Simulation summary

Formula & System & Method & Remark & Result \\
\hline
substitutional N on the Si site at the TiSi(001)/Si(111) interface & 1.95×10¹⁴ atoms/cm² & HSE & another sort of site lies lower; the contact is strongly strained; a lone dopant may differ; an idealized interface; the same calculation in r2SCAN failed its lab check & relative energy when substituting for Si in the bulk-like region of Si (main interface site = 0) 1.71 eV; dopant energy on the Si lattice site in the third Si atomic layer from the interface, relative to the primary interface site 1.50 eV; energy on the Si site in the first atomic layer of TiSi relative to the main interface site 0.00 eV; ΔE (main interface site → interfacial interstitial site) -0.51 eV; ΔE (substituting for Si in bulk TiSi, relative to the main interface site) 1.23 eV \\
Fe incorporated on Al or Ga sites at the Al$_{0.25}$Ga$_{0.75}$N/GaN(0001) heterojunction interface & 2.85×10¹⁴ atoms/cm² & r²SCAN & - & ΔE (substituting for Ga in bulk Al$_{0.25}$Ga$_{0.75}$N, relative to the main interface site) 0.00 eV \\
Te substituting for Ge at the interface between GaAs and the Ge(001) substrate & 1.55×10¹⁴ atoms/cm² & r²SCAN & - & relative energy when substituting for Ge in the bulk-like region of Ge (main interface site = 0) 0.19 eV; energy at the substitutional site in the seventh Ge atomic layer relative to the main interface site 0.18 eV; dopant energy on the Ge lattice site in the third Ge atomic layer from the interface, relative to the primary interface site 0.16 eV; energy at the substitutional site in the second Ge atomic layer relative to the main interface site 0.00 eV \\
Ga in place of Ge at the interface of Al(001) on Ge(001) & 1.55×10¹⁴ per cm² & HSE & an idealized interface; the same calculation in r2SCAN failed its lab check & relative energy when substituting for Ge in the bulk-like region of Ge (main interface site = 0) 0.65 eV; dopant energy on the Ge lattice site in the third Ge atomic layer from the interface, relative to the primary interface site 0.26 eV; energy at the substitutional site in the second Ge atomic layer relative to the main interface site 0.00 eV; E(Ge site, 1st atomic layer of Ge) − E(main interface site) 0.06 eV \\
NiGe(001)/Ge(001) interface with S substituted for Ge & 1.03×10¹⁴ atoms/cm² & r²SCAN & the contact is strongly strained; an idealized interface; this method failed its lab check & dopant energy on the Ge lattice site in the second NiGe atomic layer from the interface, relative to the primary interface site 0.00 eV; ΔE (substituting for Ge in bulk NiGe, relative to the main interface site) 0.90 eV \\
C49-TiSi$_{2}$(010)/Si(001) interface with interstitial H & 1.69×10¹⁴ atoms/cm² & r²SCAN & another sort of site lies lower; the contact is strongly strained; an idealized interface; this method failed its lab check & energy of the interstitial configuration in the interior of silicon, measured from the primary interface site 1.54 eV; ΔE (main interface site → interfacial interstitial site) 0.00 eV; substitutional site energy on the Si site in the first atomic layer of C49-TiSi$_{2}$, relative to the main interface site 0.00 eV; relative substitution energy, Si site, C49-TiSi$_{2}$ bulk, vs. main interface site 0.77 eV; interstitial impurity energy in bulk C49-TiSi$_{2}$ relative to the main interface site 0.93 eV \\
P in place of Si at the interface of Er3Si5(0001) on Si(111) & 1.3×10¹⁴ per cm² & r²SCAN & a lone dopant may differ; an idealized interface; this method failed its lab check & dopant energy on the Si lattice site in the second Er$_{3}$Si$_{5}$ atomic layer from the interface, relative to the primary interface site 0.00 eV; ΔE (substituting for Si in bulk Er$_{3}$Si$_{5}$, relative to the main interface site) -0.05 eV \\
substitutional Sn on the Si site at the MoSi$_{2}$(110)/Si(111) interface & 1.95×10¹⁴ atoms/cm² & HSE & a nearly equal site gives another shift; the contact is strongly strained; an idealized interface; the same calculation in r2SCAN failed its lab check & relative energy when substituting for Si in the bulk-like region of Si (main interface site = 0) 0.49 eV; dopant energy on the Si lattice site in the third Si atomic layer from the interface, relative to the primary interface site 0.36 eV; energy on the Si site in the first atomic layer of MoSi$_{2}$ relative to the main interface site 0.00 eV; ΔE (substituting for Si in bulk MoSi$_{2}$, relative to the main interface site) 2.27 eV \\
substitutional Te on the Si site at the Ti$_{5}$Si$_{3}$(0001)/Si(111) interface & 1.95×10¹⁴ atoms/cm² & r²SCAN & another sort of site lies lower; the contact is strongly strained; a lone dopant may differ; an idealized interface; this method failed its lab check & ΔE (substituting for Si in bulk Ti$_{5}$Si$_{3}$, relative to the main interface site) 0.70 eV \\
C54-TiSi$_{2}$(010)/Si(001) interface with Sb substituted for Si & 1.35×10¹⁴ atoms/cm² & r²SCAN & the contact is strongly strained; an idealized interface; this method failed its lab check & relative energy of a dopant substituting for Si in bulk C54 TiSi$_{2}$ (main interface site = 0) 0.49 eV \\
Cd incorporated on Ga or In sites at the In$_{0.5}$Ga$_{0.5}$As/InP(001) heterojunction interface & 1.43×10¹⁴ atoms/cm² & HSE & - & ΔE (substituting for In in bulk InP, relative to the main interface site) 0.25 eV; energy on the In site in the first atomic layer of InP relative to the main interface site 0.03 eV; dopant energy on the Ga lattice site in the second In$_{0.5}$Ga$_{0.5}$As atomic layer from the interface, relative to the primary interface site 0.00 eV; ΔE (substituting for Ga in bulk In$_{0.5}$Ga$_{0.5}$As, relative to the main interface site) -0.07 eV \\
oxygen interstitial at the NiSi$_{0.5}$Ge$_{0.5}$(10$\bar{1}$)/Si$_{0.5}$Ge$_{0.5}$(111) interface & 1.88×10¹⁴ atoms/cm² & HSE & another sort of site lies lower; an idealized interface; the same calculation in r2SCAN failed its lab check & E$_{rel}$ of an interstitial in the Si$_{0.5}$Ge$_{0.5}$ interior vs. the main interface site 0.55 eV; ΔE (main interface site → interfacial interstitial site) 0.00 eV; E$_{rel}$ of an interstitial in the NiSi$_{0.5}$Ge$_{0.5}$ interior vs. the main interface site 3.52 eV \\